LDA gives Mo2SSe3 in P3m1 a volume of 19 Å³ per atom.